First-principles data

Crystal	Space group	Case	Method	Remark	Result
Ag2BrCl3	Pm	-	r2SCAN+D3(BJ)	-	a-axis length 6.645 Å; lattice parameter b 3.617 Å; c-axis length 6.778 Å; density 4.505 g/cm3; avg. NN distance r_NN 2.488 Å; ∠(a, c) of the conventional cell 114.5 degrees
Pt9Ti2Zn	#123	Ag substitutional on Pt (AgPt) (site 4 of 4), 1 out of 18	DFT-PBEsol	-	a-axis length 3.895 Å; c-axis length 11.67 Å; doped-site bond distance d_avg, averaged over the 12 nearest neighbours 2.767 Å; volume change per atom 0.452 %
TaNb2Ge6	C222	Sn substituting for Ta, 1 in 4	DFT (r2SCAN)	-	a-axis length 4.974 Å; lattice parameter b 8.708 Å; c-axis length 6.856 Å; doped-site bond distance d_avg, averaged over the 10 nearest neighbours 2.932 Å; volume change per atom 2.359 %
Fe2Ga2HfIr2Ti	#115	-	DFT (r2SCAN)	-	a-axis length 4.276 Å; c-axis length 6.069 Å
CdHgTe4Zn2	#115	Se substitutional on Te (SeTe) (next to 2 Hg and 2 Zn), 6.25% Se-doped	hybrid DFT (HSE06)	-	a-axis length 4.465 Å; c-axis length 12.70 Å; doped-site bond distance d_avg, averaged over the 4 nearest neighbours 2.620 Å; volume change per atom -1.220 %
Ta2CuAl5	P4/mmm	-	DFT (r2SCAN)	-	a-axis length 3.804 Å; c-axis length 8.547 Å
Ge3LaY	#63	-	DFT (r2SCAN)	-	a-axis length 4.377 Å; lattice parameter b 26.91 Å; c-axis length 4.012 Å; density 6.264 g/cm3; avg. NN distance r_NN 2.769 Å; separation of the closest pair of atoms 2.494 Å
Ag2Au9Mn	#123	-	DFT (r2SCAN)	not the ground state	a-axis length 4.127 Å; c-axis length 12.19 Å
dihafnium silicide	#140	Sn substitutional on Si (SnSi), 1 out of 8	DFT (r2SCAN)	-	a-axis length 6.602 Å; c-axis length 5.225 Å; doped-site bond distance d_avg, averaged over the 10 nearest neighbours 2.846 Å; volume change per atom 2.415 %
dizirconium silicide	#140	Sn substitutional on Si (SnSi), 1 out of 8	DFT (r2SCAN)	-	a-axis length 6.672 Å; c-axis length 5.350 Å; doped-site bond distance d_avg, averaged over the 10 nearest neighbours 2.886 Å; volume change per atom 2.304 %
CaCuF5	#2	-	DFT-PBEsol	not the ground state	a-axis length 5.437 Å; lattice parameter b 5.461 Å; c-axis length 7.655 Å
CdSnPAs	I212121	Sb substituting for As, 1 in 8	DFT (r2SCAN)	-	a-axis length 6.027 Å; lattice parameter b 6.097 Å; c-axis length 11.87 Å; doped-site bond distance d_avg, averaged over the 4 nearest neighbours 2.771 Å; volume change per atom 1.359 %
AgLaSeTe	#14	I substitutional on Te (ITe), 1 out of 8	DFT (r2SCAN)	-	a-axis length 6.816 Å; lattice parameter b 8.022 Å; c-axis length 8.022 Å; doped-site bond distance d_avg, averaged over the 3 nearest neighbours 3.034 Å; volume change per atom 0.806 %
B2CRh2Y	#139	-	DFT (r2SCAN)	-	a-axis length 3.768 Å; c-axis length 10.35 Å; density 7.422 g/cm3; avg. NN distance r_NN 1.917 Å; separation of the closest pair of atoms 1.495 Å
As2In3P	#6	Zn substitutional on In (ZnIn) (site 4 of 6), 1 out of 12	DFT (r2SCAN)	-	a-axis length 7.326 Å; lattice parameter b 4.231 Å; c-axis length 10.44 Å; doped-site bond distance d_avg, averaged over the 4 nearest neighbours 2.463 Å; volume change per atom -2.100 %
spinel magnesium orthosilicate	-	Co substitutional on Mg (CoMg), 1 out of 16	DFT (r2SCAN)	-	a-axis length 8.065 Å; doped-site bond distance d_avg, averaged over the 6 nearest neighbours 2.083 Å; volume change per atom 0.131 %
Fe5Sn7	#107	-	DFT (r2SCAN)	-	a-axis length 8.502 Å; c-axis length 6.543 Å
CaF6NiRb2	#225	Ga substitutional on Ni (GaNi), 1 out of 4	DFT (r2SCAN)	-	a-axis length 8.538 Å; doped-site bond distance d_avg, averaged over the 6 nearest neighbours 1.909 Å; volume change per atom 1.638 %
Mg5GaSn	P4/mmm	Cd substituting for Ga, 1 in 8	DFT (r2SCAN)	-	a-axis length 4.662 Å; c-axis length 7.140 Å; doped-site bond distance d_avg, averaged over the 8 nearest neighbours 2.820 Å; volume change per atom 0.645 %
Cs3CdBr5	I4/mcm	Al substituting for Cd, 1 in 4	hybrid DFT (HSE06)	-	a-axis length 9.731 Å; c-axis length 16.50 Å; doped-site bond distance d_avg, averaged over the 4 nearest neighbours 2.306 Å; volume change per atom 1.372 %
scandium monotelluride	#194	W substitutional on Sc (WSc), 6.25% W-doped	DFT (r2SCAN)	-	a-axis length 4.084 Å; c-axis length 13.92 Å; volume change per atom -1.389 %
At2Bi3LiO4	#38	-	hybrid DFT (HSE06)	-	a-axis length 5.605 Å; lattice parameter b 5.611 Å; c-axis length 13.87 Å; density 8.511 g/cm3; avg. NN distance r_NN 2.444 Å; separation of the closest pair of atoms 2.096 Å
Cr2V3	#139	-	DFT (r2SCAN)	-	a-axis length 2.912 Å; c-axis length 14.59 Å; density 6.891 g/cm3; avg. NN distance r_NN 2.492 Å; separation of the closest pair of atoms 2.484 Å
Ta2Ni2GeSi	Pmc21	-	DFT (r2SCAN)	-	a-axis length 3.704 Å; lattice parameter b 7.086 Å; c-axis length 6.224 Å; density 11.79 g/cm3; avg. NN distance r_NN 2.413 Å; separation of the closest pair of atoms 2.268 Å